black ZnP2, neutral V_Zn / r2SCAN / change in net spin moment caused by a single vacancy: 0.00 μ_B
PbTi3O7 (space group P21/m), (010) surface / r²SCAN+rVV10 / surface energy γ: 1.0 J/m2
Ba4AuSi3 (space group Pmm2) / r2SCAN / calculated density: 5.29 g/cc / formation energy ΔEcp relative to the most competing phases: 67 meV/atom / cohesive energy Ec: 3.72 eV/atom / DOS at the Fermi level: 0.47 per eV per atom
monoclinic BaCuBr3 (space group #14) / r²SCAN+rVV10 / volume per atom: 29 Å³ per atom